Calculated properties

compound	space group	functional	result
orthorhombic Pb3HgRu4O14	Pmna, orthorhombic	DFT-r2SCAN	ρ 8.76 g/cm^3; E_hull (compound itself excluded from the hull) -10 meV/atom; atomization energy per atom 4.50 eV per atom; DOS at the Fermi level 0.30 per eV per atom
monoclinic Sr2GeAs2TeO12	C2/m, monoclinic	DFT-HSE06	E_f -1.81 eV per atom
monoclinic ZrTi4WO13	C2/m, monoclinic	r2SCAN+rVV10	ρ 4.93 g/cm^3; E_hull (compound itself excluded from the hull) 49 meV/atom; atomization energy per atom 6.92 eV per atom
orthorhombic Zr32BC24N7	Pmmm, orthorhombic	DFT-r2SCAN	bulk modulus B 237 GPa